Simulation summary

According to PBEsol+D3, the (110) surface of CsIF in I4/mmm (12.3 Å film) has a calculated smallest direct gap of 1.927 eV.

According to r2SCAN+rVV10, Co<sub>5</sub>NiCu<sub>2</sub> in Pmm2 has a density of states within about 0.4 eV of the Fermi level of 0.839 states/eV per atom, a spin polarisation near the Fermi level of -65.91 % and a largest spin moment on one atom of 1.957 μB.

According to vdW-DF-C09, the (010) surface of BaPtZn3 in Cmc21 (12.0 Å film) has a calculated band gap of 0.00 eV.

At the SevenNet-0 (machine-learned potential) level, a neutral vacancy on the potassium sublattice (V<sub>K</sub>) in KTlCl<sub>2</sub> in R-3m (28-atom cell, from the pure elements) shows a formation energy of 3.08 eV.

According to EAM (force field), Co2PdNi2 in R-3m has a bulk modulus of 163 GPa.

According to r2SCAN+D3(BJ), L12 NbRu<sub>3</sub> in Pm-3m has a calculated band gap of 0.00 eV. In experiments on NbRu3 (phase not stated), the band gap is 0 eV (a metal, no gap).

According to GGA-PBEsol, the (110) surface of HfZr3Au2 in P4mm (9.2 Å film) has a density of states within about 0.2 eV of the Fermi level of 1.393 states/eV per atom.

At the r²SCAN level, Sc substituting for La in Rb2LaOsO6 in Fm-3m (1 in 4) shows a lattice constant a of 8.493 Å, a mean distance from the doped site to its 6 nearest neighbours of 2.322 Å and a change in volume per atom of -2.602 %.

According to HSE, a neutral vacancy on the oxygen sublattice (V<sub>O</sub>) (site 3 of 3) in BaZrSiO<sub>5</sub> in C2/c (32-atom cell) has a calculated widest gap near the Fermi level of 3.083 eV and a calculated gap between filled and empty levels of 3.083 eV.

At the r²SCAN level, a neutral Mg vacancy (6-fold site) in Mg5PdZn2 in Fmmm (32-atom cell, from the pure elements) shows a formation energy of 0.62 eV.

According to r2SCAN+SOC, La5AgPb3 in P63/mcm has a density of states within about 0.4 eV of the Fermi level of 0.933 states/eV per atom.

At the GGA-PBEsol level, Ti substituting for Ga in Ga2Te3 in I41md (1 in 12) (remark: doubtful) shows a calculated widest gap near the Fermi level of 0.441 eV and a calculated gap between filled and empty levels of 0.051 eV. In the lab, undoped Ga2Te3 (F-43m) shows a band gap of 1.1 eV (298 K).

At the PET-OMat-S (machine-learned potential) level, BaMnCoP<sub>2</sub> in I-4m2 shows a volume of 18.4 Å³ per atom.

According to r²SCAN, YCoSi in P4/nmm has a lattice constant a of 3.873 Å, a lattice constant c of 7.011 Å, a density of 5.556 g/cm³, a mean distance to the nearest neighbour of 2.505 Å and a shortest distance between two atoms of 2.309 Å.

At the GGA-PBEsol level, the RhCo<sub>4</sub>(0001) surface in R-3m (10.1 Å film) shows a net magnetic moment of 1.46 μB per atom.

At the GGA-PBEsol level, zinc at the platinum position (Zn<sub>Pt</sub>) (next to 6 Pt and 6 Sc) in ScPt<sub>2</sub> in Fddd (1 in 16) shows a density of states within about 0.4 eV of the Fermi level of 0.272 states/eV per atom.

According to r2SCAN+D4, nitrogen at the oxygen position (N<sub>O</sub>) in CaOF in C2/m (1 in 8) (remark: doubtful) has a calculated widest gap near the Fermi level of 1.710 eV.

At the r2SCAN+D3(BJ) level, CaCuAs in P-6m2 shows a density of states within about 0.4 eV of the Fermi level of 0.206 states/eV per atom.

At the r2SCAN+rVV10 level, a neutral vacancy on the strontium sublattice (V<sub>Sr</sub>) (site 2 of 3) in Sr<sub>3</sub>Mn<sub>2</sub>FeO<sub>9</sub> in P3m1 (45-atom cell, from the pure elements) (remark: doubtful: it includes the strain energy of another functional's geometry) shows a formation energy of 9.50 eV.

According to DFT-LDA, the SrAg<sub>2</sub>Te<sub>2</sub>(10-11) surface in P-3m1 (3.5 Å film) has an ionization potential of 4.26 eV.

At the GGA-PBEsol level, a neutral vacancy on the beryllium sublattice (V<sub>Be</sub>) in BeZnS<sub>2</sub> in Pna2<sub>1</sub> (32-atom cell) (remark: doubtful: the moment doesn't fit the electron count, so bands are partly filled on this k-mesh) shows a net spin moment of the cell of 0.542 μB and a largest spin moment on one atom of 0.073 μB.

According to MACE-MPA-0 (machine-learned potential), silicon at the gallium position (Si<sub>Ga</sub>) (site 2 of 4) in ordered GaP<sub>0.125</sub>As<sub>0.875</sub> in R3 (1 in 16) has a substitution energy of 0.38 eV.

At the GGA-PBEsol level, the Sr<sub>2</sub>Cu<sub>2</sub>Zn(100) surface in Immm (8.5 Å film) shows a density of states within about 0.2 eV of the Fermi level of 0.673 states/eV per atom.

According to GGA-PBEsol, the LaRhIn<sub>2</sub>(001) surface in Cmcm (7.9 Å film) has a surface energy of 1.25 J/m².